Q: What does HSE06 give for an As vacancy close to the interface between Al$_2$O$_3$ and the As-terminated In$_{0.5}$Ga$_{0.5}$As(001) surface (IF 1, upper As-terminated (001) In$_{0.5}$Ga$_{0.5}$As face against Al$_2$O$_3$, depth 9.7 Å in In$_{0.5}$Ga$_{0.5}$As, NN: 2 Ga, 2 In) (remark: one site in one model; one charge is only metastable; this method missed its lab check; includes rebonding)?
A: The vertical level above valence band of In0.5Ga0.5As (charge +2 to +1) is 0.11 eV, the relaxation energy after the vertical transition (charge +2 to +1) is 0.69 eV and the mass-weighted displacement ΔQ between the charge states (+2/+1) is 7.9 amu^½ Å.